When the (11-20) surface of wurtzite CdO [P63mc] (14.5 Å film) is calculated with HSE06, the EA is 4.9 eV.
We ran HSEsol+SOC on a SiSn(100) slab [Pmna] (6.3 Å layer with hydrogen surface passivation) (remark: doubtful: this k-mesh is coarse for a metal) and found that its EA is 3.4 eV.